DFT results

[vdW-DF-C09] A15 Cr3Pt, starting from the P42/mmc structure (remark: doubtful: it includes the strain energy of another functional's geometry): heat of formation = 0.00 eV/atom
[vdW-DF-C09] Ta3NbN4O4 (Cm): heat of formation = -2.23 eV/atom
[DFT (r2SCAN)] CdSiO3 (cadmium metasilicate) (#8) (remark: doubtful: it includes the strain energy of another functional's geometry): heat of formation = -1.99 eV/atom [lab value: CdSiO3 (phase not stated): formation enthalpy -284.5 kcal/mol (298 K)]
[RPBE] ordered Sc0.5In0.5N (#166): heat of formation = -0.60 eV/atom
[DFT-PBEsol] ordered Sn0.75Ge0.25O2 (#3): heat of formation = -1.74 eV/atom
[DFT-PBE] HfO6Pb2Ti (#123) (remark: doubtful: it includes the strain energy of another functional's geometry): heat of formation = -2.33 eV/atom
[DFT (r2SCAN)] HfN3TiV (#156): heat of formation = -1.69 eV/atom
[DFT-PBEsol] BGaIn4N6 (#8): heat of formation = -0.23 eV/atom